Simulation summary

* H-covered Si(111) surface, apart from the reacting sites, reaction SiH3CH3(g) → SiH2CH3* + H* (dissociative adsorption) at two neighbouring top atoms (bare Si and bare Si), 1.15 nm² surface cell: transition-state theory on r²SCAN+rVV10 (remark: this method missed its lab check on barriers) log10 of the rate of crossing the barrier in s⁻¹ (from the gas at 1 Torr, per free site, 400 °C) 2.5, log10 of the rate of crossing the barrier in s⁻¹ (from the gas at 1 Torr, per free site, 600 °C) 2.4, log10 of the rate of crossing the barrier in s⁻¹ (from the gas at 1 Torr, per free site, 800 °C) 2.4, log10 of the rate of crossing the barrier in s⁻¹ (from the gas at 1 Torr, per free site, 1000 °C) 2.5, log10 of the rate constant of crossing the barrier in s⁻¹ (from the adsorbed state, 400 °C) 10.9, log10 of the rate constant of crossing the barrier in s⁻¹ (from the adsorbed state, 600 °C) 11.1
* clean GaAs(001) with the c(4×4)β reconstruction, neutral C atom on As's site, 1.28 nm² surface cell: HSE06-D3(BJ)//r²SCAN+rVV10 (remark: r2SCAN+rVV10 missed its lab check; its electronic state is in doubt; may include the trapping of the dopant's carrier) segregation energy from the eighth atomic layer to the top atomic layer (negative if favourable) -0.11 eV, segregation energy from the eighth atomic layer to the second atomic layer (a fourfold site next to two anions) (negative if favourable) -0.36 eV, segregation energy from the eighth atomic layer to the second atomic layer (a threefold site next to one anion) (negative if favourable) -0.22 eV, segregation energy from the eighth atomic layer to the fourth atomic layer (negative if favourable) -0.53 eV, segregation energy from the eighth atomic layer to the sixth atomic layer (negative if favourable) 0.01 eV
* first intermediate in the aqueous cleavage of the Si-Si bond of Si(OSiH3)(SiH3)2-SiH3 (a cluster model of silicon under its native oxide) by F⁻, 3 further explicit waters, etchant at 1 mol/L, associative path; at this point: adduct: B3LYP-D4/C-PCM Si-Si distance (bond to the leaving group) 2.350 Å, Si-F distance (new bond) 1.952 Å, angle between the new bond and the bond to the leaving group 88 degrees
* the reaction CH2NH2* → CHNH2* + H* on Ru/Si-terminated CsCl-type RuSi(110): optB88-vdW//rev-vdW-DF2 (remark: the same calculation in rev-vdW-DF2 missed its lab check) activation barrier from the adsorbed reactant 0.81 eV